DFT results

Formula; Symmetry; Case; Functional; Remark; Total magnetic moment per atom [μB per atom]; measured
Na2MnF6; P-31m; spins ferromagnetic; r2SCAN; -; 0.33; -
Re₃Pt₁₂Ni; P4/mmm; -; MS-PBEl; -; 0.18; -
FeAu₂Ag₆; C2/m; -; LDA; -; 0.33; -
NbMnGaC; P-6m2; fixed VMnGaC cell; PBEsol; -; 0.22; -
CuF₂; Pa-3; -; BEEF-vdW; -; 0.33; -
MoNi7; Fm-3m; -3% biaxial strain in the (001) plane; PBEsol; -; 0.16; -
C₁₀H₂₄N₂NiO₆; C2; -; vdW-DF-cx; -; 0.05; -
TiMnO₄; P2₁/c; (001) in-plane biaxial strain of +1%; PBEsol; -; 0.00; -
BaSrYFeO6; F-43m; -; PBEsol; -; 0.30; -
Eu₄PdCuZn₂; P-6m2; -; rVV10+SOC; -; 3.63; -
GdTe2; P4/nmm; +2% uniaxial strain along [001]; PBEsol; -; 2.30; -
C₁₀H₂₄Cu₂N₄O₈; P-1; external pressure of 8 GPa; r2SCAN+D3(BJ); not the ground state; 0.04; -
SrMnIn3; Pm-3m; -1% uniaxial strain along [001]; LDA; -; 0.00; -
BaCrSe₃; Pm-3m; fixed BaMoSe₃ cell; HSE06; -; 0.57; -
VWS₃Se; P3m1; -; PBEsol+SOC; -; 0.13; -
MnFeCo₆; I4/mmm; -; HSE06; -; 2.23; -
Hf₄CrN₄; I4/m; -; PBEsol; -; 0.02; -
UGa₂; P6/mmm; -; r2SCAN; doubtful: the cell's symmetry or starting geometry may have kept it from a lower structure; 0.94; saturation moment per atom = 0.903 μB (AlB2 type, magnetization)
RbVBr₃; P6₃/mmc; -; PBEsol; -; 0.60; -
Lu2NiO4; Fmmm; -; PBEsol; -; 0.00; -
CaCu3O4; Cmmm; -1% uniaxial strain along [010]; HSE06; doubtful; 0.12; -
NbCoCu₄; F-43m; fixed NbIrCu₄ cell; HSE06; -; 0.21; -
Fe3Pt4Ga; Pmmm; -; r2SCAN; -; 1.35; -
MnP₂; P6/mmm; -; r2SCAN; not the ground state; 0.00; -
Zr₄Ir₂Co; R-3m; (0001) in-plane biaxial strain of -1%; PBEsol; -; 0.13; -
U₂OsC₂; I4/mmm; (001) in-plane biaxial strain of +1.2%; r2SCAN; -; 0.40; -
BaMn₂F₆; P-31m; spin-parallel state; PBEsol+SOC; -; 1.11; -
Ni₅Si; Cmmm; (001) in-plane biaxial strain of +1.6%; r2SCAN; -; 0.29; -
Sr₃NiN₂O; P4/mmm; (001) in-plane biaxial strain of -0.75%; EV93; -; 0.00; -
FeZn₂; I4/mmm; moments aligned ↑↑↓; LDA; -; 0.28; -
Co₄In₃Ni₃; P3m1; -; PBEsol; -; 0.80; -
HgMn₃Se₃Te; P3m1; -; TASK; not the ground state; 1.88; -